rev-vdW-DF2 run on reaction Ni(CH2CHCH2)(Cp)* → Ni(CH2CHCH2)* + (Cp)* on Ni-terminated δ-Ni2Si(100) (axes b < a < c) precovered with 7.6 H per nm², 1.05 nm² cell (remark: the layer rearranges into a higher form than its reference, and a lower one may exist) finished: d(Ni–C) at the transition state for the bond being cleaved = 2.35 Å, imaginary frequency of the transition state (magnitude, rigid slab) = 26 cm^-1, net Bader charge of the adsorbate at the transition state = -0.49 e, zero-point energy correction to the forward activation energy = -0.03 eV